First-principles data

| Compound | Symmetry | Functional | Result |
|---|---|---|---|
| Hg3Se2Te | P3m1 | GGA-PBEsol | lowest zone-center optical phonon frequency (negative if imaginary) 18.78 cm^-1 |
| CaAl2SiSn | P3m1 | GGA-PBEsol | ρλ figure of merit for basal-plane transport 28.90 10⁻¹⁶ Ω m²; ρλ product along [001] 83.11 10⁻¹⁶ Ω m²; Hill-averaged Poisson ratio 0.305; speed of sound (longitudinal, polycrystalline) 5.025 km/s; polycrystalline shear wave velocity 2.663 km/s; elastic-constant Debye temperature T_D 311.6 K |